DFT results

Compound; Space group; Method; Remark; Formation energy [eV/atom]; expt.
Ti₄RhPd; P4/mmm; r2SCAN+SOC; -; -0.57; -
CaMo2O4; I41/amd; GGA-PBEsol; -; -1.98; -
AlNbO4; P2/c; DFT-LDA; doubtful: it includes the strain energy of another functional's geometry; -3.21; -
ordered Pt₂Ge₀.₅Si₀.₅; P4mm; PET-OMat-S (machine-learned potential); -; -0.44; -
ordered InP₀.₅Sb₀.₅; Pmc2₁; GGA-PBEsol; -; -0.10; -
Ga₂S₅; I4/m; rSCAN; doubtful: it includes the strain energy of another functional's geometry; -0.43; -
BeZnTe₂; Pmc2₁; PET-MAD-S 1.6 (machine-learned potential); -; -0.52; -
MgY₂Au; P4/mmm; OFR2; -; -0.50; -
Ag₂CdGeSe₂Te₂; C2; BLYP; -; -0.30; -
RhCu₃; Pmmm; GGA-PBEsol; -; 0.07; -
AuC2N3; Cmcm; r2SCAN+D3(BJ); -; 0.39; -
MgZn₂O₃; Cc; WC; -; -1.94; -
Bi₂ZrO₅; Cmc2₁; HSE; -; -1.94; -
In₄AlP₄Sb; Imm2; GGA-PBEsol; -; -0.21; -
Ti₂Pd₃Ag; P4mm; rev-vdW-DF2; doubtful: it includes the strain energy of another functional's geometry; -0.52; -
PdSiS₄; C2/m; r2SCAN+rVV10; -; -0.58; -
MgCd₄SSe₄; Imm2; PET-OMat-S (machine-learned potential); -; -0.76; -
Ta₅W₃N₈; C2/m; HSE; -; -0.69; -
AgCuZnGeTe4; I-4; AM05; doubtful: it includes the strain energy of another functional's geometry; -0.13; -
B1 CaO; -; RPA@r2SCAN; -; -3.23; formation enthalpy = -635.09 kJ/mol
BaHfF₆; R3̄m; r²SCAN; -; -4.16; -
RbCoSe₂; I4̄m2; DFT-LDA; -; -0.50; -
Cs₂Pt₃Se₄; Fmmm; GGA-PBEsol; -; -0.70; -
stannite-type Cu₂ZnGeS₄; -; r2SCAN+rVV10; -; -0.62; -